DFT results

- CoV(10-10) surface (P6_3/mmc, hexagonal), film thickness 4.1 Å: DFT-r2SCAN (remark: doubtful) density of states within about 0.2 eV of the Fermi level 1.095 states/eV per atom, spin polarisation near the Fermi level -21.72 %, largest spin moment on one atom 1.682 μB
- Cs2LaLuS4 (P-3m1, trigonal), Hf_La, 1 in every 4 substituted: DFT-r2SCAN (remark: doubtful) calculated widest gap near the Fermi level 2.014 eV
- ZnSbI (P21/m): rev-vdW-DF2 lattice constant a 4.640 Å, lattice constant b 4.203 Å, lattice constant c 10.80 Å, density 5.069 g/cm³, mean distance to the nearest neighbour 2.654 Å, mean distance from Sb to its 4 nearest neighbours 2.744 Å
- Ba3In2O5Cl2 (I4/mmm, tetragonal), V_Cl (q = 0), cell size N_atoms = 24: DFT-PBEsol (remark: doubtful) net spin moment of the cell 0.252 μB, largest spin moment on one atom 0.010 μB
- HfZr3Nb, (010) film, about 14 Å thick (on the ordered crystal's own axes), with Ta for the outermost Zr: DFT-HSE06 calculated band gap 0.0 eV
- Pd13Ag3 (Amm2, orthorhombic), V_Pd (q = 0) (site 3 of 7), cell size N_atoms = 32: r²SCAN+SOC density of states within about 0.4 eV of the Fermi level 1.309 states/eV per atom
- WMnNi2(1 0 0) surface (I4/mmm, tetragonal), film thickness 3.5 Å: PET-OMat-S (machine-learned potential) surface energy 2.6 J/m²
- Mg2TaN3 (C2/c, monoclinic): r²SCAN+SOC electron effective mass 0.61 electron masses